First-principles data

We ran r2SCAN on GaCu<sub>7</sub> (space group Fm-3m) and found that its spectral width of the hyperbolic region is 0.00 eV, its CIE 1976 a,b chroma is 14, its lightness in CIE L*a*b* colour space is 85, its a* (CIE 1976 L*a*b*) is 2, its colour coordinate b* is 13 and its minimum plasma energy over polarizations is 7.77 eV. When Al<sub>2</sub>NiY (space group Cmcm) is calculated with r2SCAN, the spectral width of the hyperbolic region is 0.00 eV, the CIE 1976 a,b chroma is 4, the lightness in CIE L*a*b* colour space is 78.2, the a* (CIE 1976 L*a*b*) is -2, the colour coordinate b* is 3 and the minimum plasma energy over polarizations is 3.07 eV. We ran r2SCAN on CoBi<sub>2</sub>O<sub>6</sub> (space group P321) and found that its spectral width of the hyperbolic region is 0.00 eV, its CIE 1976 a,b chroma is 8, its lightness in CIE L*a*b* colour space is 59, its a* (CIE 1976 L*a*b*) is 4, its colour coordinate b* is 7 and its minimum plasma energy over polarizations is 1.29 eV. We ran r2SCAN on Bi10Se3 (space group R-3m) and found that its spectral width of the hyperbolic region is 0.00 eV, its CIE 1976 a,b chroma is 5, its lightness in CIE L*a*b* colour space is 83, its a* (CIE 1976 L*a*b*) is -2, its colour coordinate b* is -4 and its α<sub>sol</sub> (flat surface) is 42 %. When Ga<sub>2</sub>FeMn (space group P4/mmm) is calculated with r2SCAN+rVV10, the spectral width of the hyperbolic region is 0.00 eV, the CIE 1976 a,b chroma is 2, the lightness in CIE L*a*b* colour space is 74, the a* (CIE 1976 L*a*b*) is -1, the colour coordinate b* is -2 and the minimum plasma energy over polarizations is 3.31 eV. We ran r2SCAN on Be<sub>2</sub>Zr<sub>3</sub>B<sub>4</sub> (space group C2/m) and found that its spectral width of the hyperbolic region is 0.00 eV, its CIE 1976 a,b chroma is 1, its lightness in CIE L*a*b* colour space is 68.4, its a* (CIE 1976 L*a*b*) is -1, its colour coordinate b* is -1 and its minimum plasma energy over polarizations is 4.66 eV. We ran r2SCAN on TiZr<sub>2</sub>C<sub>3</sub> (space group P-3m1) and found that its spectral width of the hyperbolic region is 0.00 eV, its CIE 1976 a,b chroma is 4, its lightness in CIE L*a*b* colour space is 72.2, its a* (CIE 1976 L*a*b*) is 1, its colour coordinate b* is 3 and its minimum plasma energy over polarizations is 3.41 eV. When Pd<sub>4</sub>Tm<sub>3</sub>Ge<sub>4</sub> (space group Immm) is calculated with r2SCAN, the spectral width of the hyperbolic region is 0.00 eV, the CIE 1976 a,b chroma is 1, the lightness in CIE L*a*b* colour space is 73, the a* (CIE 1976 L*a*b*) is 0.00, the colour coordinate b* is 1 and the minimum plasma energy over polarizations is 2.59 eV. We ran r2SCAN on Pt<sub>2</sub>UCaGe<sub>2</sub> (space group Imm2) and found that its spectral width of the hyperbolic region is 0.00 eV, its CIE 1976 a,b chroma is 4, its lightness in CIE L*a*b* colour space is 77, its a* (CIE 1976 L*a*b*) is 0.00, its colour coordinate b* is 4 and its α<sub>sol</sub> (flat surface) is 47 %. When CaGe (space group Cmcm) is calculated with r2SCAN, the spectral width of the hyperbolic region is 0.01 eV, the CIE 1976 a,b chroma is 7, the lightness in CIE L*a*b* colour space is 71, the a* (CIE 1976 L*a*b*) is -7, the colour coordinate b* is -2 and the minimum plasma energy over polarizations is 2.08 eV. We ran r2SCAN on NiScSi (space group Pnma) and found that its spectral width of the hyperbolic region is 0.00 eV, its CIE 1976 a,b chroma is 5, its lightness in CIE L*a*b* colour space is 74, its a* (CIE 1976 L*a*b*) is 3, its colour coordinate b* is 4 and its minimum plasma energy over polarizations is 2.43 eV. We ran r2SCAN on Sn<sub>2</sub>Pt<sub>2</sub>Sr<sub>3</sub> (space group Pbcm) and found that its spectral width of the hyperbolic region is 0.00 eV, its CIE 1976 a,b chroma is 5, its lightness in CIE L*a*b* colour space is 75, its a* (CIE 1976 L*a*b*) is 0.00, its colour coordinate b* is 5 and its minimum plasma energy over polarizations is 1.00 eV. We ran r2SCAN on B2 Fe5 Tm1 (space group No. 71) and found that its spectral width of the hyperbolic region is 0.00 eV, its CIE 1976 a,b chroma is 1, its lightness in CIE L*a*b* colour space is 79.7, its a* (CIE 1976 L*a*b*) is 0.00, its colour coordinate b* is 0.0 and its minimum plasma energy over polarizations is 3.89 eV. When Rh<sub>7</sub>Sc<sub>3</sub>P<sub>4</sub> (space group C2/m) is calculated with r2SCAN+rVV10, the spectral width of the hyperbolic region is 0.00 eV, the CIE 1976 a,b chroma is 4, the lightness in CIE L*a*b* colour space is 77, the a* (CIE 1976 L*a*b*) is -1, the colour coordinate b* is 4 and the minimum plasma energy over polarizations is 2.38 eV. We ran r2SCAN on Nb<sub>16</sub>Ba<sub>3</sub>O<sub>23</sub> (space group Cmmm) and found that its spectral width of the hyperbolic region is 0.00 eV, its CIE 1976 a,b chroma is 7, its lightness in CIE L*a*b* colour space is 69, its a* (CIE 1976 L*a*b*) is 1, its colour coordinate b* is 7 and its minimum plasma energy over polarizations is 1.30 eV. When Ru<sub>2</sub>MgSc<sub>3</sub> (space group P4/mmm) is calculated with r2SCAN, the spectral width of the hyperbolic region is 0.00 eV, the CIE 1976 a,b chroma is 3, the lightness in CIE L*a*b* colour space is 74, the a* (CIE 1976 L*a*b*) is 1, the colour coordinate b* is 2 and the minimum plasma energy over polarizations is 4.47 eV. We ran r2SCAN+rVV10 on Sc<sub>3</sub>AsTe (space group P2<sub>1</sub>/m) and found that its spectral width of the hyperbolic region is 0.00 eV, its CIE 1976 a,b chroma is 7, its lightness in CIE L*a*b* colour space is 65, its a* (CIE 1976 L*a*b*) is 5, its colour coordinate b* is 5 and its minimum plasma energy over polarizations is 1.62 eV. We ran r2SCAN+rVV10 on Zr<sub>2</sub>Sc<sub>3</sub>Sb<sub>3</sub> (space group P6<sub>3</sub>/mcm) and found that its spectral width of the hyperbolic region is 0.00 eV, its CIE 1976 a,b chroma is 4, its lightness in CIE L*a*b* colour space is 71, its a* (CIE 1976 L*a*b*) is -1, its colour coordinate b* is 4 and its minimum plasma energy over polarizations is 2.58 eV. We ran r2SCAN on Fe13Co3 (space group P4/mmm) and found that its spectral width of the hyperbolic region is 0.00 eV, its CIE 1976 a,b chroma is 1, its lightness in CIE L*a*b* colour space is 77, its a* (CIE 1976 L*a*b*) is 1, its colour coordinate b* is 0.0 and its minimum plasma energy over polarizations is 5.90 eV. We ran r2SCAN on Cu<sub>3</sub>Ti (space group Pmmn) and found that its spectral width of the hyperbolic region is 0.00 eV, its CIE 1976 a,b chroma is 5, its lightness in CIE L*a*b* colour space is 76, its a* (CIE 1976 L*a*b*) is 2, its colour coordinate b* is 5 and its minimum plasma energy over polarizations is 3.18 eV. When La4Cu2O (space group I4/mmm) is calculated with r2SCAN, the spectral width of the hyperbolic region is 0.00 eV, the CIE 1976 a,b chroma is 7, the lightness in CIE L*a*b* colour space is 79, the a* (CIE 1976 L*a*b*) is -3, the colour coordinate b* is 6 and the minimum plasma energy over polarizations is 1.55 eV. When Ga<sub>2</sub>Co<sub>3</sub>Ta (space group P-3m1) is calculated with r2SCAN, the spectral width of the hyperbolic region is 0.00 eV, the CIE 1976 a,b chroma is 1, the lightness in CIE L*a*b* colour space is 75.2, the a* (CIE 1976 L*a*b*) is 1, the colour coordinate b* is -1 and the minimum plasma energy over polarizations is 2.06 eV. When Th<sub>2</sub>SeI<sub>2</sub> (space group R-3m) is calculated with r2SCAN, the spectral width of the hyperbolic region is 0.62 eV, the CIE 1976 a,b chroma is 13, the lightness in CIE L*a*b* colour space is 64, the a* (CIE 1976 L*a*b*) is -10, the colour coordinate b* is 8 and the minimum plasma energy over polarizations is 0.44 eV. We ran r2SCAN on Ti2SnN (space group P63/mmc) and found that its spectral width of the hyperbolic region is 0.00 eV, its CIE 1976 a,b chroma is 7, its lightness in CIE L*a*b* colour space is 78, its a* (CIE 1976 L*a*b*) is -3, its colour coordinate b* is 6 and its minimum plasma energy over polarizations is 3.26 eV. We ran r2SCAN on Ni<sub>8</sub>Sc<sub>3</sub>Ca (space group R3m) and found that its spectral width of the hyperbolic region is 0.00 eV, its CIE 1976 a,b chroma is 7, its lightness in CIE L*a*b* colour space is 83, its a* (CIE 1976 L*a*b*) is -1, its colour coordinate b* is 7 and its minimum plasma energy over polarizations is 3.08 eV. When Cu<sub>3</sub>RhCa<sub>2</sub> (space group R-3m) is calculated with r2SCAN, the spectral width of the hyperbolic region is 0.00 eV, the CIE 1976 a,b chroma is 3, the lightness in CIE L*a*b* colour space is 83, the a* (CIE 1976 L*a*b*) is 0.00, the colour coordinate b* is 3 and the minimum plasma energy over polarizations is 4.06 eV. We ran r2SCAN on ZrHf<sub>4</sub>C<sub>4</sub> (space group I4/m) and found that its spectral width of the hyperbolic region is 0.00 eV, its CIE 1976 a,b chroma is 7, its lightness in CIE L*a*b* colour space is 74.2, its a* (CIE 1976 L*a*b*) is -1, its colour coordinate b* is 7 and its minimum plasma energy over polarizations is 3.33 eV. When Al<sub>4</sub>Co<sub>2</sub>Mn (space group R-3m) is calculated with r2SCAN, the spectral width of the hyperbolic region is 0.33 eV, the CIE 1976 a,b chroma is 10, the lightness in CIE L*a*b* colour space is 74, the a* (CIE 1976 L*a*b*) is 3, the colour coordinate b* is 9 and the minimum plasma energy over polarizations is 1.32 eV. When AlMoZr (space group Cmcm) is calculated with r2SCAN, the spectral width of the hyperbolic region is 0.00 eV, the CIE 1976 a,b chroma is 4, the lightness in CIE L*a*b* colour space is 81, the a* (CIE 1976 L*a*b*) is 2, the colour coordinate b* is 4 and the minimum plasma energy over polarizations is 3.19 eV. We ran r2SCAN+D4 on Ag<sub>7</sub>Pt<sub>5</sub> (space group Pm) and found that its spectral width of the hyperbolic region is 0.00 eV, its CIE 1976 a,b chroma is 5, its lightness in CIE L*a*b* colour space is 82, its a* (CIE 1976 L*a*b*) is 2, its colour coordinate b* is 5 and its minimum plasma energy over polarizations is 4.24 eV. We ran r2SCAN+rVV10 on Ni<sub>3</sub>Co<sub>4</sub> (space group P6<sub>3</sub>/m) and found that its spectral width of the hyperbolic region is 0.00 eV, its CIE 1976 a,b chroma is 1, its lightness in CIE L*a*b* colour space is 86, its a* (CIE 1976 L*a*b*) is 1, its colour coordinate b* is 0.0 and its minimum plasma energy over polarizations is 6.24 eV. When Ir<sub>2</sub>Zr<sub>3</sub>Y (space group Pmc2<sub>1</sub>) is calculated with r2SCAN, the spectral width of the hyperbolic region is 0.00 eV, the CIE 1976 a,b chroma is 4, the lightness in CIE L*a*b* colour space is 74, the a* (CIE 1976 L*a*b*) is 1, the colour coordinate b* is 4 and the minimum plasma energy over polarizations is 2.40 eV.